Compound; Symmetry; Functional; Result; experimental value
Cd₂SbAs₂Cl; C2/c, No. 15; HSE06; calculated smallest direct band-gap energy Eg,dir 2.06 eV; -
Sc₃AlO₆; R3̄, No. 148; r2SCANh; "calculated smallest direct band-gap energy Eg,dir 6.02 eV; density 3.92 g/cm3; E_compound − E_competing phases 0 meV/atom"; -
sodium thioarsenate; I4̄3m, No. 217; HSE06; calculated smallest direct band-gap energy Eg,dir 2.69 eV; -
erythrite (Co₃(AsO₄)₂·8H₂O); -; r2SCAN+U+rVV10; calculated smallest direct band-gap energy Eg,dir 3.33 eV; -
Al4CO4; Cmc21; HSE06; calculated smallest direct band-gap energy Eg,dir 5.31 eV; -
Si2Se; Cmcm; HSE06; calculated smallest direct band-gap energy Eg,dir 0.57 eV; -
Mn₂FeTi₃(PO₄)₆; R3, No. 146; HSE06; "calculated smallest direct band-gap energy Eg,dir 1.21 eV; density 3.28 g/cm3; E_compound − E_competing phases 13 meV/atom"; -
α-beryllium oxide; -; HSE06; calculated smallest direct band-gap energy Eg,dir 9.58 eV; "band gap = 10.59 eV (ground-state structure, not zinc-blende; at Γ)"